| Crystal | Symmetry | Case | experimental value | Method | Result |
|---|---|---|---|---|---|
| ordered CdSe0.75S0.25 | P-43m | +0.5% biaxial strain in the (001) plane | - | Stillinger-Weber (force field) | elastic strain energy 0.414 meV/atom; average in-plane stress (tensile positive) 0.487 GPa |
| fluorite-type platinum dialuminide | - | +1% biaxial strain in the (001) plane | - | PET-OMAD-S (machine-learned potential) | elastic strain energy 1.771 meV/atom; average in-plane stress (tensile positive) 1.651 GPa |
| ZrTi3V2N6 | Pmm2 | +1.6% biaxial strain in the (001) plane | - | r²SCAN | electronic DOS in a window of about ±0.4 eV centered on the Fermi energy 0.588 states/eV per atom |
| ordered Al0.25Ga0.75Sb | P-43m | -1.2% biaxial strain in the (110) plane | - | MACE-MPA-0+D3(BJ) (machine-learned potential) | volume per atom 28.3 Å³/atom |
| CuSbS2 | R-3m | - | CuSbS2 (Pnma): formation enthalpy -119 kJ/mol, or -0.308 eV/atom (298 K, EMF) | r2SCAN+SOC | ΔE_f -0.14 eV atom⁻¹ |
| Ruddlesden-Popper Sr2SnO4 | I4/mmm | at 4 GPa | - | PET-OMat-S (machine-learned potential) | volume per atom 14.9 Å³/atom |
| InSb (indium antimonide) | Pmmn | -0.75% uniaxial strain along [100] | unstrained InSb (cubic -43m, F-43m): density 5770 kg/m³, or 5.77 g/cm³ | PBE | cell parameter a 5.582 angstrom; lattice parameter b 6.140 angstrom; unit-cell edge length c 3.290 angstrom; crystallographic density D_x 6.968 g/cm^3; ⟨d_NN⟩ 3.070 angstrom; shortest center-to-vertex distance in the Sb coordination polyhedron 3.070 angstrom |
| TaNbWC3 | P3m1 | -2.25% uniaxial strain along [0001] | - | r²SCAN | electronic DOS in a window of about ±0.2 eV centered on the Fermi energy 0.370 states/eV per atom; elastic strain energy 7.353 meV/atom; tension-positive uniaxial stress -9.913 GPa |